Calculated properties

When SrHfO3 (Pnma) is calculated with revPBE, the lattice parameter a is 5.883 Å, the lattice parameter b is 8.277 Å and the c-axis lattice parameter is 5.844 Å. When it is measured, a = 4.069 Å (perovskite, pseudocubic cell, on the paper's own axes).
We ran PBE0 on B20 FeSi and found that its spin moment per Fe atom is 2.01 Bohr magnetons.
We ran r²SCAN+D4 on NaScSe2O6 (Pnma) and found that its ΔH_f is -1.90 eV/atom.
When AlZr3 (Pm-3m) is calculated with rVV10, the spin moment per Zr atom is 0.00 Bohr magnetons.